Computed values

Crystal & System & Theory & KE(defect S)/KE(mode) & Mode KE fraction on one Ga (2.24 Å from defect S) & Mode KE fraction on one Fe (2.25 Å from defect S) & Mode KE fraction on one Ga (2.23 Å from defect S) & Polar angle θ of the displacement relative to c (defect S) [deg] \\
\hline
gallium nitride (GaN) & complex formed by Fe substituting for Ga and S substituting for N (FeGa–SN), charge 0, Cs symmetry, local vibrational mode: the 3rd highest of 3, in a phonon gap & r2SCAN & 0.73 & 0.10 & 0.08 & 0.06 & 28 \\